Within LDA, Na<sub>2</sub>PdCl<sub>6</sub> [R-3] (remark: doubtful: it includes the strain energy of another functional's geometry) is found to have a formation enthalpy of -1.30 eV/atom.